| Formula | Symmetry | Case | Functional | Remark | Formation energy per atom [eV per atom] |
|---|---|---|---|---|---|
| FeCo5Au2N2 | I4/mmm | - | PBEsol | - | -0.08 |
| SrTa2O6 | C2/m | - | HSE06 | - | -3.09 |
| Ca2Cu2Sn | C2/c | - | PBEsol | - | -0.38 |
| FrAgSnCl2F4 | C2, #5 | - | PET-MAD-S 1.6+D3(BJ) (machine-learned potential) | - | -2.13 |
| Sc3PdGa2 | P4/mmm, #123 | - | r²SCAN+SOC | - | -0.76 |
| SrBe2P2 | I4/mmm, #139 | - | PBEsol | - | -0.74 |
| BaSrZr2O6 | Imm2, #44 | - | vdW-DF-cx | - | -3.59 |
| CoNiB2 | C2/m, #12 | - | RPA@r²SCAN | - | -0.19 |
| HfSnZnN | Cmcm, #63 | - | PBEsol | - | -0.32 |
| NiSnSb | R-3m, #166 | - | r2SCAN | - | -0.05 |
| Ba4HfSnRu2O12 | R-3m, #166 | - | r2SCAN | - | -2.55 |
| Cu2Ga2SeTe3 | Cm, #8 | - | MACE-MPA-0 (machine-learned potential) | - | -0.33 |
| SrMgRh4 | F-43m, #216 | - | MS2 | - | -0.11 |
| Mn2GeI6 | P-31m, #162 | freestanding sheet, 1L | SCAN+rVV10 | not the ground state; doubtful: it includes the strain energy of another functional's geometry | -0.79 |
| Cu2HgSiTe2S2 | Fmm2, #42 | - | HSE06 | - | -0.33 |
| RuIr2Si2 | P-3m1 | - | WC | doubtful: it includes the strain energy of another functional's geometry | -0.56 |